{"formula": "Ni2Co6B", "sg": "P4/mmm", "xc": "DFT (r2SCAN)", "mean atomic volume [Å3/atom]": 10.7}